Simulation summary

Formula  Space group  Case  Functional  Remark  Result
AuAgTe  #63  -1.5% uniaxial strain along [001]  PET-OMat-S+D3(BJ) (machine-learned potential)  doubtful: it relaxed to a cell whose proportions differ from the given one's by over 8%  energy relative to the unstrained cell 0.145 meV/atom; uniaxial stress, positive in tension -0.148 GPa
V₂BiYO₈  #119  -3% biaxial strain in the (110) plane  DFT-PBEsol  -  energy relative to the unstrained cell 13.48 meV/atom; mean in-plane stress, positive in tension -5.233 GPa
ordered PbS₀.₂₅Se₀.₂₅Te₀.₅  #160  +3% biaxial strain in the (0001) plane, other dimensions held  SevenNet-0 (machine-learned potential)  -  energy relative to the unstrained cell 15.58 meV/atom; mean in-plane stress, positive in tension 2.481 GPa
GaIn₂P₂As  #156  +3% biaxial strain in the (10-10) plane, other dimensions held  DFT-PBEsol  -  energy relative to the unstrained cell 19.86 meV/atom; mean in-plane stress, positive in tension 4.137 GPa